isolated Cu adatom on Al(111) under 3% biaxial tensile strain
functional: transition-state theory on RPBE with r2SCAN+rVV10's prefactor
remark: not checked against measurements; the prefactor is assumed, and may be tenfold off
exchange rate per path with a surface atom at 25 °C: 1.8e+09 s⁻¹
exchange rate per path with a surface atom at 100 °C: 7.8e+09 s⁻¹
exchange rate per path with a surface atom at 250 °C: 4.2e+10 s⁻¹
exchange rate per path with a surface atom at 400 °C: 1.1e+11 s⁻¹